PdRhAs (P-62m) by revTPSS → density of states within about 0.2 eV of the Fermi level 0.278 states/eV per atom
BiPd3 (I4/mmm) by r2SCAN → density 12.68 g/cm³, mean distance to the nearest neighbour 2.899 Å, lattice constant a 4.117 Å, lattice constant c 8.168 Å, mean distance from the Pd site to its 12 nearest neighbours 2.903 Å
Al5PtFe4 (P4/mmm) by MACE-MPA-0 (machine-learned potential) → elastic constant C44 123.8 GPa, Poisson's ratio (Hill average) 0.272, longitudinal speed of sound in a polycrystal 5.931 km/s, transverse speed of sound in a polycrystal 3.318 km/s, elastic Debye temperature 477.3 K
IrLa4SeS2 (P2/m) by PBEsol → energy of formation -1.73 eV/atom